DFT results

According to DFT-LDA, YNi₂Si₂ (I4/mmm) has a formation energy of -0.90 eV/atom. At the PBE0 level, a substitutional indium impurity at the silicon site (site 2 of 3) in ordered Ge₀.₂₅Si₀.₇₅C (P3m1) (16.7% In) shows a calculated widest gap near the Fermi level of 1.014 eV and a calculated gap between filled and empty levels of 0.000 eV. At the DFT (PBE) level, the (0001) facet of alpha-Mg (10.3 Å film) (remark: doubtful) shows a density of states within about 0.2 eV of the Fermi level of 0.485 states/eV per atom. According to DFT-LDA, the (110) surface of Na2Te (Fm-3m) (7.8 Å film) has a calculated smallest direct gap of 1.894 eV. At the DFT (PBEsol) level, a substitutional selenium impurity at the antimony site in ordered InSb₀.₂₅As₀.₇₅ (P4̄3m) (1 in 4) (remark: doubtful) shows a substitution energy of -0.44 eV. At the HSE06@PBE level, the (0001) surface of alpha-quartz SiO2 (P3221) (5.5 Å film) shows an ionization energy of 9.65 eV. When SiO2 (amorphous) is measured, the ionisation energy is 9.4 eV. At the DFT (PBE) level, rock-salt EuO shows a lattice constant a of 5.061 Å, a density of 8.604 g/cm³, a mean distance to the nearest neighbour of 2.531 Å and a mean distance from Eu to its 6 nearest neighbours of 2.531 Å. Experiment gives it a = 5.14 Å (fcc) and a density of 8122 kg/m³, or 8.122 g/cm³ (B1 (NaCl)). According to optB86b-vdW, ordered Ti₀.₅Zr₀.₅SnS₄ (C2/m) has a formation energy of -1.01 eV/atom.